Calculated properties

interstitial H near the interface of HfO2 on Si(001), 0.1 Å into the amorphous HfO2 from interface 2, the lower (001) face of Si against HfO2, bonded to 1 O at charge +1, bonded to 1 H at charge -1 by HSE (remark: one site in one model; one charge is only metastable; its rebonding leaves an atom further out short of a bond; its depth differs with its charge; this method missed its lab check; includes rebonding) => vertical transition level relative to the Si valence band maximum, q = 0 → +1 -0.07 eV, Franck-Condon relaxation energy in charge state +1 after the vertical transition from 0 1.59 eV, mass-weighted structural difference between the equilibrium geometries in charge states +1 and 0 10.5 amu^½ Å
V at the coincidence interface of Cu(111) with Si-terminated 3C-SiC(111), one solute atom per 0.72 nm², matched at 13:9 surface cells, rotated by 13.9°, SiC strained by -1.4% and -1.4% by r²SCAN (remark: this method missed its lab check; an idealized interface, with no sites tried inside the SiC; the conductor would break within itself first) => ΔW_sep per solute atom (Rice-Wang), solute on the Cu fracture surface, negative for embrittlement 0.89 eV, change in work of separation per area for cleavage that leaves the solute on copper 0.20 J/m²
reaction Al(iPr-amd)(C2H5)2* → Al(iPr-amd)(C2H5)* + C2H5* on Al/Cu-terminated η2-CuAl(001) (axes b < c < a), iPr-amd: N,N'-diisopropylacetamidinate by RPBE//rev-vdW-DF2 (remark: this method puts whole depositions too far uphill) => surface reaction energy ΔE, each adsorbate in its own cell -1.33 eV
hexagonal rhenium [P63/mmc], freestanding 0.45-nm-diameter nanowire oriented along the [2-1-10] direction, 3 atoms/cell by PBEsol on rescaled r2SCAN geometries (remark: functionals differ widely on its moments) => highest atom-resolved magnetic moment 0.00 μ_B
InP [F-43m], ordered alloy with Ge on 1 of 8 In sites, neutral In7GeP8 cell of symmetry F-43m, in shear on (111) along [11-2], other stresses relaxed by r²SCAN => relative volume change at 1.4% shear strain 0.0 %, relative volume change at 3.5% shear strain -0.1 %, relative volume change at 7% shear strain -0.2 %, relative volume change at 10.5% shear strain -0.6 %, relative volume change at 14% shear strain -1.1 %, relative volume change at 17.5% shear strain -1.7 %
Al(Me-amd)I adsorbed on Al-terminated NiAl(100), Me-amd: N,N'-dimethylacetamidinate by RPBE//rev-vdW-DF2 (remark: the same calculation in rev-vdW-DF2 missed its lab check; some starts fell apart, so it may be short-lived) => E_form (ref. Al(s), CH4(g), NH3(g), HI(g), H2(g)) 2.00 eV
diamond cubic silicon [Fd-3m], Cl_i–S_Si, charge 0, Cs symmetry, atom: the defect's S, with 2 Si as neighbours by HSE06 at r2SCAN's lattice => Einstein frequency along the stiffest axis (all other atoms fixed, 64-site supercell, single k-point) 381 cm^-1
WCl5 adsorbed on bare Cu(100), coverage 0.99 per nm², intact by r2SCAN+rVV10 => shortest interfacial W-Cu bond, adsorbate W to substrate Cu 2.73 Å, shortest interfacial Cl-Cu bond, adsorbate Cl to substrate Cu 2.29 Å, largest W-Cl bond length change, adsorbed minus free molecule 0.239 Å
gas-phase dissociative ionization e⁻ + CrO2(OH)(OiPr) → CrO2(OH) + OiPr⁺ (rearranged) + 2 e⁻ by ωB97M-V//ωB97X-D3(BJ) (remark: not checked against measurements; the double hybrid and the other functionals disagree) => 0 K thermochemical threshold energy 8.44 eV
zinc-blende gallium(III) phosphide, Si_Ga–O_P, charge 0, Cs symmetry, local vibrational mode: the 5th highest of 6, in a phonon gap by r²SCAN => kinetic energy fraction of the mode localized on a P neighbor at 2.38 Å from the defect Si 0.02
wurtzite AlN with 8.33% Be and 8.33% Ti on the cation sublattice, stress-free, one Al40Be4Ti4N48 SQS, most favourable unconstrained ferroelectric reversal path identified in a cell of 48 f.u. by DFT-LDA (remark: not checked against measurements) => polarization switching barrier 77.0 meV per formula unit
Y2O3 (bixbyite), (111) surface, no adsorbates, ligand transfer O* + MoF6 → O-MoF5* + F*, which hands F to a top Y atom (originally bonded to 5 O), 1.94 nm² surface cell by r2SCAN+rVV10 (remark: its electronic state is in doubt) => length of the F–Y bond formed in the reaction, in the product geometry 2.25 Å, length of the Mo–O bond formed in the reaction, in the product geometry 1.74 Å
rock salt AlN with Sr on 8.33% of the cation sites and Ge on 8.33% of the cation sites, stress-free, one quasi-random Al40Sr4Ge4N48 cell by DFT-LDA (remark: the same calculation in r2SCAN+rVV10 missed its lab check) => ΔE vs. wurtzite (B4) 351.2 meV per formula unit
the reaction N(CH3)2* → CH3NCH2* + H* on Pt(111) by rev-vdW-DF2 (remark: not checked against measurements) => surface reaction energy ΔE, each adsorbate in its own cell -0.47 eV
SiO2 on Si0.75Ge0.25(001) strained to Si, Si atom (bonded to 1 H at 1.48 Å, 2 O at 1.64 to 1.65 Å and 1 Si at 2.31 Å; bonded to the added H; 0.2 Å into the Si0.75Ge0.25 from the interface) at interstitial H (charge 0; spin moment 1 μB; 0.6 Å into the amorphous SiO2 from the interface) in a stack by PBEsol ΔSCF on HSE06 geometries (remark: atoms' shifts narrowly missed their lab check; one small model of the interface; the alloy is an ordered stand-in; includes a wider rearrangement of the stack; the frozen core made Si's shifts 12% too large in test molecules) => Si 2p initial-state shift referenced to the same atom without the defect -0.18 eV, final-state contribution to the Si 2p core-level shift relative to the same atom without the defect -0.07 eV
cubic boron nitride [F-43m], Si_B–Mg_B, charge +1, spin 1/2, about Cs symmetry, nucleus: Si with 4 N at 1.65 to 1.69 Å, part of the defect, 4.29 Å from the atom with the most spin by HSE (remark: the isotropic part lacks core polarization) => ²⁹Si principal hyperfine coupling constant (smallest in magnitude) 0.44 MHz, ²⁹Si A-tensor principal component of second-largest magnitude 1.71 MHz, largest-magnitude principal value of the ²⁹Si hyperfine tensor 1.73 MHz